crystal, symmetry, system, method, remark, result, experiment
LiGdCu2P2, P-3m1, -, DFT-r2SCAN, the magnetic order is undecided, magnetic moment per atom 1.2 Bohr magnetons per atom, -
alpha-quartz-type GaAsO4, -, -, DFT-r2SCAN, no self-trapped carrier was found, self-trapping energy of the electron polaron 0.00 eV, -
ErVO4, "I41/a, no. 88", H at an interstitial site, "derived from HSE06, and from the study of a defect (r2SCAN, against HSE06's band edges)", 4f levels left out, E_form(H⁺) at the H donor level 1.28 eV, -
(110) Cs4Au surface, "Cmmm, no. 65", -, r2SCAN+rVV10, -, specific surface energy 0.1 J m⁻², -
CdAs2, Pna21, (201) surface, r2SCAN+rVV10, -, specific surface energy 0.6 J m⁻², -
HgBe2S3, "Fdd2, no. 43", -, r2SCAN+rVV10, -, calculated density 5.00 g/cm3; formation energy with respect to competing phases 67 meV per atom; cohesion energy 3.79 eV atom⁻¹, -
PbGe3Se4, "Pmn21, no. 31", -, r2SCAN+rVV10, -, "calculated smallest direct band-gap energy Eg,dir 1.24 eV", -
Al2S3, "R-3c, no. 167", -, DFT-r2SCAN, -, calculated density 2.89 g/cm3; cohesion energy 4.42 eV atom⁻¹, density 2.36 g/cm³ (γ); Al2S3 (P61): cohesive energy 4.59 eV per atom (heats of formation)